a-SiO<sub>2</sub> slab with 4.1 surface OH per nm², reaction O-[C3H9Si]* + Ru(EtCp)2 → O-Ru(EtCp)* + [C3H9Si]EtCp (Ru(EtCp)2 = bis(ethylcyclopentadienyl)ruthenium) at a full inhibitor layer of (diethylamino)trimethylsilane (bound by SiMe3(NEt2) + H* → SiC3H9* + C4H11N; 2.8 per nm²), less one molecule per cell,, 1.45 nm² surface unit cell, gas-phase pressure of 10 Pa by transition-state theory on HSE06-D3(BJ)//r2SCAN+rVV10 (remark: not checked against measurements; a higher saddle may lie on the way; from a constrained structure, not a true saddle; one patch of a glass that a learned potential made; the slab has a lower form; with estimated vibrations) -> log10 of the forward rate constant from the adsorbed state (s⁻¹) at 250 °C -30.2
amorphous Si3N4 with 4.3 NH2 and 4.3 NH per nm², carrying the product of N-H* + Ru(EtCp)2 → N-Ru(EtCp)* + EtCpH, reaction Ru(EtCp)* + H2 → RuH* + EtCpH, 1.16 nm² surface unit cell, gas-phase pressure of 10 Pa by transition-state theory on HSE06-D3(BJ)//r2SCAN+rVV10 (remark: not checked against measurements; its edge-sharing tetrahedra may be unusually reactive; one patch of a glass that a learned potential made; the precursor's own reaction is doubtful; the slab has a lower form; with estimated vibrations) -> log10 of the forward rate constant from the adsorbed state (s⁻¹) at 250 °C 1.5